DFT results

Ba2SrHf2O7 (space group I4/mmm, #139) | DFT (r2SCAN) | electron polaron effective mass: 2.9 m0
LiCaTlPb (space group F-43m) | DFT (r2SCAN) | density of states at the Fermi level with spin-orbit coupling: 0.05 per eV per atom
BaFe2Al9 (space group P6/mmm) | r²SCAN + SOC | Fe orbital magnetic moment (spin quantization axis along c): 0.024 μB | orbital moment of Fe for a-axis magnetisation: 0.034 μB
Ag2F3 (space group R-3c, #167) | DFT (r2SCAN) | spin-wave stiffness: 680 meV Å² | exchange stiffness A: 3.6 pJ/m
Cu3RuCl2F6 (space group C2/m, #12) | hybrid DFT (HSE06) | calculated Eg: 0.23 eV
Ba2CoN2 (space group I4/mmm) | DFT (r2SCAN) | mh* (ab plane): 6.1 m0 | hole effective mass along c: 30 m0
Pnma LaYO3(001) on P6322 SrTa4O11(10-12) | r²SCAN+rVV10 | work of separation (WoS): 2.07 J m⁻² | closest atomic contact across the interface: 1.96 Å | interface dipole: -1.53 eV
K3NpSb3Se8 (space group R-3m, #166) | r²SCAN+rVV10 | volume: 30.7 Å³ per atom
CrNi5 (space group Amm2, #38) | DFT (r2SCAN) | total magnetic moment per atom: 0.49 μB/atom
CaMoN3 (space group C2/m, #12), 600 K | DFT (r2SCAN) | median speed of heat-carrying phonons along the lowest-κ direction: 2.3 km/s | median relaxation time of heat-carrying phonons along the lowest-κ direction: 2.9 ps
Au2SbSe (space group R-3m, #166) | DFT (r2SCAN) | electric field gradient (EFG) Vzz at gold nuclei: -2.23 ×10²¹ V/m² | Au quadrupolar asymmetry parameter ηQ: 0.00 | modulus of the gold nuclear quadrupole coupling e²Qq/h: 29.5 MHz | highest ν_NQR(Au): 14.7 MHz
C6H6KNaO7 (space group P-1, #2), holes | r²SCAN + SOC | highest power factor normalised by the relaxation time at 600 K: 16 ×10¹⁰ W/(m K² s) | highest power factor normalised by the relaxation time at 900 K: 16 ×10¹⁰ W/(m K² s)
Hg5SeS4 (space group P3m1), holes | r²SCAN + SOC (remark: The undoped crystal's own electrons and holes change the coefficient by 10 μV/K or more up to 10¹⁹ per cm³ at 300 K, up to 10²⁰ at 600 K and up to 10²⁰ at 900 K, and the second set's often at heavier doping and lower temperature too. Those values, of which some even have their sign reversed, hang on the gap, and on giving electrons and holes the same relaxation time. r2SCAN can close a real gap) | Seebeck coefficient at 300 K and a carrier concentration of 1e+19 cm⁻³: 9 uV/K
monoclinic ZrO2 (space group P21/c), interstitial Ti, in the growth that favours it most | r²SCAN with HSE06 band edges | formation energy (EF = Eg/2): -0.67 eV
hexagonal ZnS(0001)A [4H polytype] covered by CaF2(111) | r²SCAN+rVV10 | work of separation (WoS): 0.68 J m⁻² | closest atomic contact across the interface: 2.15 Å
NiAu3 (space group I4/mmm, #139) | r²SCAN + SOC | m_orb(Ni) for M ∥ [110]: 0.084 μB
Ge2TeSe (space group Pm, #6) | r²SCAN+rVV10 | √⟨u_a²⟩ of Ge at 298 K: 0.120 Å | Ge rms displacement from equilibrium along b, ⟨u_b²⟩^(1/2), at 298 K: 0.118 Å | square root of the c-axis mean-square displacement (MSD) of Ge at 298 K: 0.118 Å | √⟨u_a²⟩ of Te at 298 K: 0.103 Å | Te rms displacement from equilibrium along b, ⟨u_b²⟩^(1/2), at 298 K: 0.094 Å | square root of the c-axis mean-square displacement (MSD) of Te at 298 K: 0.102 Å
VCo8 (space group I4/mmm) | r²SCAN + SOC | MAE/V: -0.43 MJ/m³ | magnetic anisotropy energy (MAE): -0.030 meV per magnetic atom
Y10Os2Br15 (space group P-1, #2) | r²SCAN+rVV10 | mean Bader charge on yttrium atoms: 1.75 e | mean Bader charge on osmium atoms: -2.97 e | mean Bader charge on bromine atoms: -0.77 e
ZnV0.5Cr1.5O4 (space group Fd-3m), random alloy | r²SCAN+U | net magnetic spin moment μ_spin: 0.00 μB/atom
LaBiCu2O2Se2 (space group P4mm), Pb on Bi's site, in the growth that favours it most | r²SCAN with HSE06 band edges | formation energy (EF = Eg/2): 0.17 eV
NaPbCu2Cl6 (space group P1, #1) | DFT (r2SCAN) | spin-wave stiffness: 553 meV Å² | exchange stiffness A: 0.99 pJ/m
Fm-3m LaMg3(111) on Fm-3m HfO2(111) | r²SCAN+rVV10 | interface dipole: 0.01 eV
Ge8Te7Se (space group R3m), Te on Ge's site, site 3a at 0 0 0.5, in the growth that favours it most | r²SCAN+rVV10 with HSE06 band edges | E_f(q = +1, EF = E_VBM): 1.00 eV | E_f(q = 0, EF = E_VBM): 1.38 eV | E_f(q = -2, EF = E_VBM): 1.96 eV